Calculated properties

compound & case & theory & remark & electric quadrupole coupling constant C_Q of the O-17 nucleus [MHz] & EFG asymmetry parameter η \\
\hline
amorphous In-Ga-Zn-O (In:Ga:Zn = 4:1:1) & O atom (bonded to 3 In and 1 Ga; 3.65 Å from the defect) at an O vacancy with one H 3.7 Å away (charge -1; as H on metal; the missing O was bonded to 4 In; the metals nearest to the vacant site are Ga at 1.7 Å, In at 1.7 Å, In at 1.8 Å, In at 3.2 Å and Zn at 3.6 Å) & r²SCAN & such values missed their lab check; a learned potential made the glass; it may ionize in a larger cell; metals trap two of the electrons, and in HSE06 such forms are almost never as stable as charge +1 & 2.51 & 0.84 \\